According to BEEF-vdW, GeNaSb (P3m1, #156) has an enthalpy of formation of -0.19 eV per atom.